Calculated properties

At the r2SCAN meta-GGA level, MoTi2N4 (Pnma) shows a net spin moment of 0.0 μB per atom.

At the r2SCAN+U+rVV10 level, AlNi2BiO6 (C2) shows a calculated bandgap of 1.0 eV.

At the r2SCAN meta-GGA level, YB2C2 (P4/mbm) shows a net spin moment of 0.0 μB per atom.

According to r2SCAN+rVV10, YYbI5 (P21/c) has a ΔHf of -1.6 eV atom⁻¹.

According to r2SCAN meta-GGA, RuGdO4 (Pc) has a density of 7.28 g/cm³, an energy above the convex hull of competing phases of 61 meV per atom and a cohesive energy of 5.80 eV atom⁻¹.

According to r2SCAN+rVV10, Bi2FeTe5 (P-3m1) has a calculated bandgap of 0.0 eV.

According to r2SCAN meta-GGA, Be13C5N2 (P4/mmm) has a density of 2.35 g/cm³, an energy above the convex hull of competing phases of 37 meV per atom and a cohesive energy of 5.34 eV atom⁻¹.

At the r2SCAN meta-GGA level, AlCa3As3 (Pnma) shows a density of 3.60 g/cm³, an energy above the convex hull of competing phases of -32 meV per atom and a cohesive energy of 3.91 eV atom⁻¹.